DFT results

formula  case  method  remark  result
amorphous SiO2 with Si-bound CH3 groups at an areal density of 4.1 nm⁻²  inhibitor layer of aniline (bound by aniline → C6H6N* + H*, opening a bond of the surface), 1.45 nm² surface unit cell  r²SCAN+rVV10  this method missed its lab check on layers' densities and losses; one patch of a glass that a learned potential made; sensitive to the site; the slab may have a lower form; this layer may not form  reaction energy per added molecule (from 0 to 0.7 per nm²) -1.29 eV; reaction energy per added molecule (from 0.7 to 1.4 per nm²) -0.58 eV; reaction energy per added molecule (from 1.4 to 2.1 per nm²) -0.59 eV; reaction energy per added molecule (from 2.1 to 2.8 per nm²) -0.11 eV; reaction energy per added molecule (from 2.8 to 3.4 per nm²) 0.54 eV
W(110) (clean surface)  inhibitor layer of methoxytrimethylsilane (bound by SiMe3(OMe) → SiC4H11O* + ½ H2), 1.48 nm² surface unit cell  r²SCAN+rVV10  this method missed its lab check on layers' densities and losses; a molecule has in effect broken  reaction energy per added molecule (from 1.3 to 2 per nm²) -1.69 eV; reaction energy per added molecule (from 2 to 2.7 per nm²) -0.69 eV; reaction energy per added molecule (from 2.7 to 3.4 per nm²) 1.07 eV
bare Cu(111)  inhibitor layer of butanethiol (bound by BuSH → C4H9S* + ½ H2), 1.48 nm² cell  optB88-vdW//r²SCAN+rVV10  r2SCAN+rVV10 missed its lab check on layers' densities and losses  reaction energy per added molecule (from 4 to 4.7 per nm²) -1.21 eV; reaction energy per added molecule (from 4.7 to 5.4 per nm²) -0.94 eV; reaction energy per added molecule (from 5.4 to 6.1 per nm²) -1.59 eV; reaction energy per added molecule (from 6.1 to 6.7 per nm²) 1.49 eV
clean monoclinic WO3(001)  ordered monolayer of the thiol C12H26S (R-SH → RS* + H*, R = dodecyl, H* on a surface anion)  BEEF-vdW on rev-vdW-DF2 geometries  not checked against measurements; a small difference, which magnifies errors; at one density or more, protons moved, so the layer isn't quite the equation's product  reaction energy per added molecule (on going from 1.84 to 3.69 per nm², negative if favourable) -1.4 eV
amorphous HfO2 surface bearing 6.7 OH groups per nm²  inhibitor layer of trimethylamine (bound by NMe3 → NMe3*), 1.19 nm² surface unit cell  optB88-vdW//r²SCAN+rVV10  r2SCAN+rVV10 missed its lab check on layers' densities and losses; one more molecule would fit; one patch of a glass that a learned potential made; this layer may not form  reaction energy per added molecule (from 0.8 to 1.7 per nm²) -0.77 eV; reaction energy per added molecule (from 1.7 to 2.5 per nm²) -0.71 eV
bare anatase TiO2(101)  ordered monolayer of the carboxylic acid C7H6O2 (R-COOH → RCOO* + H*, R = phenyl, H* on a surface anion)  BEEF-vdW on rev-vdW-DF2 geometries  not checked against measurements; a small difference, which magnifies errors  reaction energy per added molecule (on going from 2.58 to 3.45 per nm², negative if favourable) -1.2 eV
amorphous Al2O3 with 7.2 OH per nm²  inhibitor layer of chlorotrimethylsilane (bound by SiMe3Cl + H* → SiC3H9* + HCl), 1.11 nm² cell  r²SCAN+rVV10  this method missed its lab check on layers' densities and losses; one patch of a glass that a learned potential made; the slab has a lower form  reaction energy per added molecule (from 0 to 0.9 per nm²) -0.38 eV; reaction energy per added molecule (from 0.9 to 1.8 per nm²) -0.40 eV; reaction energy per added molecule (from 1.8 to 2.7 per nm²) -0.29 eV; reaction energy per added molecule (from 2.7 to 3.6 per nm²) 0.43 eV
bare Ru(0001)  inhibitor layer of methanethiol (bound by MeSH → CH3S* + ½ H2), 1.57 nm² cell  RPBE//r²SCAN+rVV10  r2SCAN+rVV10 missed its lab check on layers' densities and losses  reaction energy per added molecule (from 0 to 0.6 per nm²) -1.64 eV; reaction energy per added molecule (from 0.6 to 1.3 per nm²) -1.51 eV; reaction energy per added molecule (from 1.3 to 2.5 per nm²) -1.40 eV; reaction energy per added molecule (from 2.5 to 3.2 per nm²) -1.22 eV; reaction energy per added molecule (from 3.2 to 4.4 per nm²) -1.18 eV; reaction energy per added molecule (from 4.4 to 5.1 per nm²) -0.35 eV